DFT results

crystal & symmetry & method & result \\
\hline
CaPd₆Bi & P4/mmm & r²SCAN & worst-axis ρ_0λ 23.3 ×10⁻¹⁶ Ω m² \\
YZn₂ & Imma & r²SCAN & cell volume per atom 19.7 Å³ per atom \\